LuSeCl (Pmmn) by derived from perturbation theory for the dielectric response (r²SCAN) => difference between the two largest principal indices 0.161
Pt2TeCl2 (Ibam) by derived from perturbation theory for the dielectric response (r²SCAN) => difference between the two largest principal indices 0.670
YTeCl (Pmmn) by derived from perturbation theory for the dielectric response (r²SCAN) => difference between the two largest principal indices 0.242
NbS2Cl2 (C2/m) by derived from perturbation theory for the dielectric response (r²SCAN) => difference between the two largest principal indices 0.131
Pd2TeCl2 (C2/c) by derived from perturbation theory for the dielectric response (r²SCAN) => difference between the two largest principal indices 0.753